We ran r2SCAN+rVV10 on the (110) surface plane of HfS₂ (hafnium disulfide) (Ibam) and found that its specific surface energy is 0.11 J m⁻².